reaction HCOOH* → HCO* + OH* on Ru(0001) precovered with 1.9 chd per nm², 1.59 nm² cell, chd: 1,3-cyclohexadiene by RPBE//rev-vdW-DF2 (remark: the clean surface's cell may differ in width) => coverage-induced shift of the transition-state energy from its clean-surface value, both relative to the gas phase 0.21 eV